First-principles data

Calculations on EtNH2 adsorbed on amorphous SiO2 with 4.1 OH per nm² (molecular adsorbate, areal density 0.69 nm⁻²) with rev-vdW-DF2//r²SCAN+rVV10 (remark: the same calculation in r2SCAN+rVV10 missed its lab check; one small patch, and a learned potential made the glass; the surface is metastable, as it has a lower form) yield a binding energy to the surface (negative if bound) of -1.12 eV.